Calculated properties

hexagonal SrAgSi [No. 187]
functional: DFT-r2SCAN
Ag 4d electron count per atom (filled states): 9.8
EF-referenced center of mass of the occupied Ag 4d partial DOS: -5.18 eV
Si 3p electron count per atom (filled states): 3.7
EF-referenced center of mass of the occupied Si 3p partial DOS: -1.66 eV

Pd3Au2Bi [Cmmm]
functional: DFT-r2SCAN
ε2^inter(3 eV): 12
ε2^inter(5 eV): 6.5

monoclinic RhCu2Zn6 [No. 12]
functional: DFT-r2SCAN
ε2^inter(0.5 eV): 102
ε2^inter(0.75 eV): 58
ε2^inter(1 eV): 35
ε2^inter(1.25 eV): 22
ε2^inter(1.5 eV): 19
ε2^inter(2 eV): 19

triclinic C28H30N4O2S2 [No. 2]
functional: r2SCAN+rVV10
valence-band separation Ev1 − Ev2: 0.23 eV

monoclinic Na2ErYSe4 [No. 10]
functional: r2SCAN+rVV10
electron effective mass mn* (density of states): 1.1 m₀
conduction-band effective DOS at room temperature: 2.8e+19 cm^-3
CB1–CB2 separation: 0.01 eV
hole mass: 0.74 m₀
mh* (DOS): 1.5 m₀
effective density of states at the valence band edge at room temperature: 4.5e+19 cm^-3

monoclinic Rb3Ce2BiSe6 [No. 12]
functional: r2SCAN+rVV10
magnitude of the Ce spin magnetic moment with spin-orbit coupling: 1.01 Bohr magnetons

tetragonal Y3Sb [No. 86]
functional: r2SCAN+rVV10
Y 4d electron count per atom (filled states): 2.1
EF-referenced center of mass of the occupied Y 4d partial DOS: -1.38 eV
Sb 5s electron count per atom (filled states): 1.5
EF-referenced center of mass of the occupied Sb 5s partial DOS: -9.95 eV
Sb 5p electron count per atom (filled states): 3.8
EF-referenced center of mass of the occupied Sb 5p partial DOS: -3.29 eV

triclinic C12H13N3O3 [No. 2]
functional: r2SCAN+rVV10
hole effective mass along the a axis: 2.3 m₀
hole mass 9° off the ab-plane normal: 33 m₀

triclinic Ta2Se3S [No. 2]
functional: DFT-HSE06
theoretical band-gap energy (incl. SOC): 0.00 eV

BaLa2YRu [P4/mmm]
functional: DFT-r2SCAN
number of interstitial electrons per formula unit: 0.05

cubic Ra2InRuO6 [No. 225]
functional: DFT-r2SCAN
magnitude of the Ru spin magnetic moment with spin-orbit coupling: 1.55 Bohr magnetons

rhombohedral NiCu6Zn12 [No. 148]
functional: DFT-r2SCAN
Ni 3d PDOS at EF (states/eV/Ni atom): 0.59
Cu 3d PDOS at EF (states/eV/Cu atom): 0.076
Zn 3d PDOS at EF (states/eV/Zn atom): 0.005